Calculations on PuRb2Se3 in C2/m, No. 12 with HSE06 yield a birefringence at 248 nm on HSE06's bands of 0.275 and a refractive index at 248 nm on HSE06's bands of 2.17.
With HSE06, we obtain for ZnAg2SiS4 in I-4, No. 82 a birefringence at 248 nm on HSE06's bands of 0.118 and a refractive index at 248 nm on HSE06's bands of 3.02.
With HSE06, we obtain for CdAg2SiSe2S2 in C2, No. 5 a birefringence at 248 nm on HSE06's bands of 0.182 and a refractive index at 248 nm on HSE06's bands of 2.80.
With HSE06, we obtain for KNd2CuS4 in Cmcm a birefringence at 248 nm on HSE06's bands of 0.451 and a refractive index at 248 nm on HSE06's bands of 2.40.